Boltzmann equation in r2SCAN gives gamma-MgH2 (temperature: 300) an average κL (r2SCAN, 300 K) of 20.6 W/(m K), a κ_lat along the lowest-conductivity axis (T = 300 K, BTE, r²SCAN) of 18.00 W/(m K), an anisotropy factor κ_lat(max)/κ_lat(min) at T = 300 K from the BTE with the r2SCAN meta-GGA of 1.30, a mean phonon Γ/ω at 300 K (r2SCAN BTE) of 1.0 % and a relative coherence contribution to the lattice thermal conductivity at 300 K (BTE, r2SCAN) of 1 %. Measurements on ZrCl4 (P2/c) find a density of 2.8 g/cm³ (298 K) and a cohesive energy of 4.28 eV per atom (heats of formation). r2SCAN+rVV10 gives ZrCl4 in P2/c a ρ_calc of 2.85 g/cm3, a decomposition energy ΔEd (compound minus competing phases) of -436 meV atom⁻¹ and a cohesive energy Ec of 4.41 eV/atom. HSE06 gives PdHfTe2 in P3m1 a calculated electronic band gap of 0.7 eV. evGW0 predicts that NbLiS2 in R3m has a calculated electronic band gap of 1.1 eV. HSE06 predicts that CsPO3 in Pnma has a calculated electronic band gap of 6.8 eV. HSE06 predicts that NaN3 in P63/mmc has a calculated minimum direct band gap of 5.53 eV. r2SCAN predicts that Pt4Zn5Ge3 in P-42m has a ρ_calc of 10.62 g/cm3, a decomposition energy ΔEd (compound minus competing phases) of 37 meV atom⁻¹, a cohesive energy Ec of 3.87 eV/atom and a DOS at EF of 0.38 per eV per atom. HSE06 gives LuAgSe2 in P212121 a calculated minimum direct band gap of 2.02 eV.